{"compound": "MoCl4 on CH3-precovered Mo(110) (7.1 CH3/nm²)", "system": "1.12 nm² of surface per periodic cell", "method": "RPBE//rev-vdW-DF2", "remark": "the same calculation in rev-vdW-DF2 missed its lab check on clean surfaces; an adsorbed state may be short-lived; it may split as it lands", "change in adsorption energy relative to the clean surface (positive = weaker binding) [eV]": 4.21}
{"compound": "CO2* on O-precovered Ru(0001), 9.8 O nm⁻²", "system": "1.02 nm² of surface per periodic cell", "method": "RPBE//rev-vdW-DF2", "remark": "the same calculation in rev-vdW-DF2 missed its lab check on clean surfaces; it binds differently on the clean surface", "change in adsorption energy relative to the clean surface (positive = weaker binding) [eV]": -0.29}